Q: What does r²SCAN+rVV10 give for HgPd3Te4 in C2/m?
A: The theoretical energy gap is 0.00 eV.

Q: What does r²SCAN+rVV10 give for Ta3Te5 in C2/m?
A: The theoretical energy gap is 0.00 eV.

Q: What does r²SCAN give for Zn2O in R-3m?
A: The theoretical energy gap is 0.00 eV.

Task: estimate the r²SCAN+rVV10 result for SiAs2Se7 in P21/c.
Answer: theoretical energy gap 1.28 eV